Simulation summary

With RPBE on rescaled PBEsol geometries, we obtain for a (243)-oriented surface of TiN (titanium(III) nitride) in Fm-3m, no. 225 (unreconstructed, vicinal to Ti-ended (111), second lowest-energy edge termination in PBEsol at midway chemical potentials, whose least coordinated atom is Ti with 2 neighbours, stoichiometric) (remark: not checked against measurements) an E_surf (chemical potentials midway between the pure elements' limits) of 3.2 J/m².
With one-shot HSE06 on r2SCAN+rVV10 orbitals and geometries, we obtain for a free-standing (110) film of 8 cation layers cut from monoclinic (P21/c) Hf0.5Zr0.5O2 (Hf and Zr in alternate planes, with 1 × (O added as a peroxide) on each face per 38 Å² cell) (remark: not checked against measurements) an E_surf (mean of both faces, relative to the crystal and free O2 at 0 K) of 1.6 J/m², an excess energy over the bulk monoclinic (P21/c) polymorph and free O2 molecules at 0 K of 477.8 meV per cation, an energy of the parent bulk crystal relative to the bulk monoclinic (P21/c) phase of 0.1 meV per cation, an adsorption energy per O atom as peroxide, relative to the bare film and O2 (negative if favorable) of 0.381 eV and an IE shift vs. bare film (from bulk Ev, avg. of both faces) of 0.47 eV.
Calculations on a free-standing (010) film of 4 cation layers cut from polar orthorhombic (Pca21) ZrO2 (polar axis c, bare) with PBEsol on r2SCAN+rVV10 geometries (remark: not checked against measurements; it may have no barrier to the lower form; only metastable) yield an E_surf (mean of both faces) of 1.7 J/m², a relative energy with the bulk monoclinic (P21/c) phase set to zero of 759.7 meV per cation and an absolute electrostatic potential energy difference between the vacuum regions on either side of the slab of 0.00 eV.